indium gallium zinc oxide [P2/m, monoclinic], S atom occupying an O lattice site, Ga and Zn ordered in rows, charge +1, spin 1/2, on the O site with 2 Ga and 2 Zn at a mean 2.03 Å, about Cs symmetry, nucleus: In with 6 O at 2.12 to 2.26 Å, 3.38 Å from the atom with the most spin
functional: r2SCAN on HSE06 geometries
remark: this charge is never the stable one
¹¹⁵In nuclear quadrupole coupling constant: 160 MHz
N↑ − N↓ in the atom's Voronoi cell: -0.002 electrons

cubic diindium trioxide, N–N defect pair (N$_{\mathrm{O}}$–N$_{\mathrm{O}}$), charge +1, spin 1/2, about C2 symmetry, nucleus: In with 4 O at 2.12 to 2.16 Å and 2 N at 2.22 Å, 2.22 Å from the atom with the most spin
functional: DFT-HSE06
¹¹⁵In nuclear quadrupole coupling constant: -86.5 MHz
asymmetry parameter η: 0.24
N↑ − N↓ in the atom's Voronoi cell: 0.016 electrons
atomic s spin population ρ$_s$ (PAW sphere): -0.017 electrons
d-projected spin magnetization within the atom's PAW sphere: 0.025 electrons